Computed values

cesium hexabromotungstate(V) (space group R-3m), (0001) biaxial strain, ε = +3% by hybrid DFT (HSE06) -> calculated band gap 0.00 eV
TiS2 (space group P21/c) by DFT (PBEsol) -> energy of formation -1.26 eV/atom; vs measured: TiS2 (hexagonal, P-3m1): formation enthalpy -407.1 kJ/mol (298 K)
GaAl3P3Sb (space group Pmm2), on the lattice of GaAl3P3As by DFT (PBEsol) (remark: without LO-TO splitting) -> top optical phonon 461 cm-1
HgMg3S4 (space group R3m) by r2SCAN+SOC -> calculated smallest direct gap 1.631 eV
RbO2Cl (space group Cmcm), (001) biaxial strain, ε = -0.5% by DFT (PBEsol) -> static permittivity 6.6
CaAg2La (space group Fm-3m) by r2SCAN+D4 -> calculated band gap 0.00 eV
platinum monosulfide (space group P4_2/mmc) by revTPSS -> calculated band gap 0.55 eV; vs measured: band gap 0.64 eV (thermal gap)
Li6OTe2 (space group P-3m1) by DFT (PBEsol) -> volume 16.0 Å³/atom
Mg4SSe3 (space group Pm-3m) by DFT-LDA -> volume 18.9 Å³/atom
Al2AsSb (space group P-4m2), (001) biaxial strain, ε = +2.4% by DFT (r2SCAN) -> lowest optical phonon at the zone centre (negative if imaginary) 88.92 cm⁻¹, mean lattice thermal conductivity at 300 K 50.66 W/(m K), lattice thermal conductivity across the c axis at 300 K 54.54 W/(m K), lattice thermal conductivity along the c axis at 300 K 42.90 W/(m K), mean lattice thermal conductivity at 300 K with a single isotope of each element 52.46 W/(m K)
SrCu (space group R-3m), -3% axial strain along [0001] at fixed cross-section by hybrid DFT (HSE06) -> calculated band gap 0.00 eV
K2GaInO4 (space group P2/m) by HISS+SOC (remark: without LO-TO splitting) -> top optical phonon 581 cm-1